With LAK on r2SCAN geometries, we obtain for an In atom (bonded to 6 O; to 5 O without the defect; 3.03 Å from the defect) at an O vacancy (charge +2; the missing O was bonded to 3 In; nearest metals In at 2.4 Å, In at 2.5 Å, In at 3.0 Å, Zn at 3.1 Å and In at 3.2 Å) in amorphous mixed oxide of indium, gallium and zinc in the atomic proportions 3:1:1 (remark: such values missed their lab check, which had only other elements; a learned potential made the glass) a ¹¹⁵In NMR quadrupolar coupling parameter C_Q of -131 MHz. With LAK on r2SCAN geometries, we obtain for an O atom (bonded to 3 In and 1 Ga; 3.40 Å from the defect) at interstitial H (charge -1; as a hydroxyl; nearest metals Ga at 2.5 Å, Ga at 2.6 Å, Ga at 2.6 Å, In at 2.8 Å and In at 2.8 Å) in amorphous In-Ga-Zn oxide (In:Ga:Zn = 3:2:1) (remark: such values missed their lab check; a learned potential made the glass; it may ionize in a larger cell; metals trap two of the electrons, and in HSE06 such forms are almost never as stable as charge +1; includes a lasting rearrangement of the glass; the sign means little, as η is near 1) a C_Q(¹⁷O) of -2.02 MHz. Calculations on the Ca–Cu complex (Ca_Al–Cu_i) in corundum (alumina) (charge +2, spin 1, about C1 symmetry, nucleus: O with 4 Al at 1.90 to 2.14 Å and 1 Cu at 1.92 Å, 1.92 Å from the atom with the most spin) with DFT-HSE06 yield a ¹⁷O isotropic hyperfine coupling constant of -18.8 MHz, a ¹⁷O anisotropic HFCC A_aniso (A∥ = A_iso + 2A_aniso) of -14.3 MHz, an oxygen-17 quadrupole coupling constant (QCC) of -3.10 MHz, an EFG asymmetry parameter η of 0.84, a local spin population from Voronoi analysis of 0.149 electrons and a s-projected spin magnetization within the atom's PAW sphere of 0.006 electrons. With RPBE ΔSCF on r2SCAN+rVV10 geometries, we obtain for a surface Ir atom (bonded to H and 9 Ir, and to Si of the adsorbate; 1.1 Å below the adsorbate-free surface's top heavy atom) beside reacted SiH3(NMe2) (split into C2H7NSi (on Ir and O), H (on Ir) and OH (with O from the slab, with no bond to the surface)) on O-covered Ir(111) (0.25 ML, fcc sites, 2×2) (adsorption density 0.98 nm⁻²) (remark: its lab check passed, but had no case like this; other products may be lower) an Ir 4f7/2 binding energy (referenced to the Fermi level, calibrated to one measured line) of 60.43 eV and a ΔBE(Ir 4f7/2) vs. the substrate peak of -0.38 eV.